## LiSc2Ti2N5 (P41)
HSE results
calculated band gap Eg: 1.73 eV

## CuHf2Si2PSe (P4/nmm, #129)
r2SCAN+rVV10 results
compression modulus: 112 GPa